With HSE06 ΔSCF, we obtain for a Si atom (bonded to 1 F at 1.58 Å and 3 O at 1.60 to 1.62 Å; bonded to the added F; 3.2 Å into the amorphous SiO2 from the interface) at a Si dangling bond (backed by three O) with added F (charge 0; 2.9 Å into the amorphous SiO2 from the interface) in a stack of SiO2 on Si(001) (remark: atoms' shifts narrowly missed their lab check; one small model of the interface; the frozen core made Si's shifts 12% too large in test molecules; includes this model's interface dipole) a core-level Si 2p binding-energy shift (relative to the mean line inside the Si without the defect) of 4.38 eV.